DFT results

Lu5Si3 in P63/mcm, No. 193, r2SCAN structure | PBEsol + Boltzmann transport with a constant relaxation time (remark: the same calculation in r2SCAN missed its lab check on Hall coefficients for a constant mean free path) | ordinary weak-field Hall coefficient at 295 K (negative if electron-like) (field along a) -17.5 ×10⁻¹⁰ m³/C | ordinary weak-field Hall coefficient at 295 K (negative if electron-like) (field along c) -33.4 ×10⁻¹⁰ m³/C | ordinary weak-field Hall coefficient at 295 K (negative if electron-like) (averaged over directions) -22.8 ×10⁻¹⁰ m³/C
anatase TiO2 with 2 Si for Ti in 8 formula units, one quasi-random cell, stress-free, space group C2/m, the ideal anatase cell's axes a ≤ b, single domain at 0 K and fixed strain | r²SCAN+rVV10 with PBEsol's Born charges and ε∞ (remark: this method missed its lab check) | mean static permittivity 29.2 | static permittivity along a 32.5 | static permittivity along b 32.9 | static permittivity along c 22.3
Cu native-oxide surrogate, Cu2O(100) with 5.6 bridging OH per square nanometer, bis(ethylcyclopentadienyl)ruthenium adsorbed on a full inhibitor layer of aniline (bound by aniline + OH* → C6H6N* + H2O; 4.2 per nm²), less one molecule per cell,, 1.43 nm² cell | transition-state theory on r²SCAN+rVV10 (remark: not checked against measurements; with estimated vibrations) | Arrhenius activation energy of molecular desorption (250 °C) 0.70 eV | log10 of the prefactor of molecular desorption in s⁻¹ (250 °C) 18.2 | log10 of the rate constant of molecular desorption in s⁻¹ (150 °C) 9.9 | log10 of the rate constant of molecular desorption in s⁻¹ (250 °C) 11.5 | log10 of the rate constant of molecular desorption in s⁻¹ (350 °C) 12.6
the reaction Mo(NH3)F* → MoF* + NH3* on Mo/N-terminated β-Mo2N(001) | optB88-vdW//rev-vdW-DF2 (remark: the same calculation in rev-vdW-DF2 missed its lab check) | activation barrier from the adsorbed reactant 0.26 eV
the reaction CH3NH* → CH3* + NH* on Al/Rh-terminated RhAl(110) | harmonic transition-state theory on optB88-vdW//rev-vdW-DF2 (remark: the same calculation in rev-vdW-DF2 missed its lab check on barriers) | log10 of the forward rate constant in s⁻¹ (200 °C) -3.5 | log10 of the forward rate constant in s⁻¹ (300 °C) -0.6 | log10 of the forward rate constant in s⁻¹ (400 °C) 1.5 | log10 of the backward rate constant in s⁻¹ (300 °C, per site at unit coverages) -2.9
HfZrO4 in Pc, F on O's site next to interstitial H, polar orthorhombic phase, Hf and Zr in alternate (001) planes, charge +1, spin 1/2, on the O site with 1 Hf and 2 Zr at a mean 2.11 Å, about C1 symmetry, nucleus: Zr with 6 O at 2.10 to 2.40 Å and 1 F at 2.20 Å, with the most spin | r²SCAN on HSE06 geometries (remark: hardly checked against measurements for such a metal; this charge is never the stable one; the orbital term is left out, and may be large; the isotropic part lacks core polarization; in a test radical the isotropic part was over 25% off the all-electron value) | axial ⁹¹Zr hyperfine coupling b (A∥ = a + 2b) -10.7 MHz
bare Cu(111) slab, surface Cu atom (bonded to 9 Cu, and to C and Fe of the adsorbate; level with the adsorbate-free surface's top heavy atom; one of 2 alike) beside reacted Fe(CO)5 (split into C4FeO4 (on Cu) and CO (on Cu)), coverage 1.14 per nm² | r²SCAN ΔSCF on r²SCAN+rVV10 geometries (remark: its lab check passed, but had no case like this; other products may be lower) | core-level Cu 2p3/2 binding energy (from the Fermi level, calibrated to one measured line) 932.96 eV | core-level Cu 2p3/2 binding-energy shift (relative to the substrate's own line) 0.16 eV | initial-state part of the Cu 2p3/2 shift (relative to the substrate's own line) 0.23 eV | final-state (screening) part of the Cu 2p3/2 shift (relative to the substrate's own line) -0.07 eV
stack of α-In2Se3-type Ga2Se3 (fourfold side down), α-In2Se3-type Ga2Se3 (fourfold side up) and α-In2Se3-type Ga2Se3 (fourfold side down) (bottom to top) in AbBcA BcAaB AbBcA stacking, sites lettered from the bottom, anions in capitals | rev-vdW-DF2 with spin-orbit coupling (remark: not checked against measurements) | share of the conduction band minimum on layer 2 from the bottom 42 % | share of the conduction band minimum on layer 3 from the bottom 33 %
HfO2(001) (monoclinic, fluorinated, bridging F: 7.6 nm⁻²), surface O atom (bonded to 2 Hf, and to Si of the adsorbate; level with the adsorbate-free surface's top heavy atom) beside reacted SiMe3Cl (split into C3H9Si (on O) and Cl (on Hf)), coverage 0.95 per nm² | r²SCAN ΔSCF on r²SCAN+rVV10 geometries (remark: its lab check passed, but had no case like this; one of several forms of this termination; the surface is metastable, as it has a lower form; other products may be lower) | core-level O 1s binding energy (from the vacuum level of the adsorbate-free surface, calibrated to one measured line) 537.05 eV | core-level O 1s binding-energy shift (relative to the substrate's own line) 0.61 eV | initial-state part of the O 1s shift (relative to the substrate's own line) 0.12 eV | final-state (screening) part of the O 1s shift (relative to the substrate's own line) 0.49 eV
Si dangling bond back-bonded to three C atoms near the interface of SiO2 on the polar faces of 4H-SiC (model 3), 0.6 Å into the 4H-SiC from interface 1, the Si face, (0001), of 4H-SiC against SiO2, total charge 0, reaction: Si• + H2 → Si-H + H | r²SCAN+rVV10 + transition-state theory with a kT/h prefactor (remark: one path at one site in one model; the released atom ends up bonded, not free; the reactants have a lower arrangement; the same calculation in HSE06 missed its lab check) | log10 of the zero-point-corrected forward rate per second (at 125 °C) 9.2 | log10 of the zero-point-corrected forward rate per second (at 400 °C) 10.9
Al at a symmetric tilt GB (Σ11, GB plane (113), rotation axis [1-10]) in Mo (bcc), 1.01 solute atoms per nm² | RPBE (remark: the same calculation in r2SCAN missed its lab check) | segregation energy from its most stable site in bulk Mo (negative if bound) (most stable site) -0.38 eV
InGaZnO4 (space group R3m) with 6.25% Hf substitution on the In sublattice (7.7×10²⁰ cm⁻³), crystal with Ga and Zn in separate layers, periodic array of neutral dopants, at the undoped r2SCAN lattice, a competing form, site symmetry 3m | r2SCAN meta-GGA (remark: not checked against measurements) | energy relative to the preferred form with site symmetry 3m 0.00 eV | mean nearest-neighbor distance of Hf 2.103 Å | shortest nearest-neighbor distance of Hf 2.098 Å | longest nearest-neighbor distance of Hf 2.107 Å | displacement of Hf from the lattice site 0.04 Å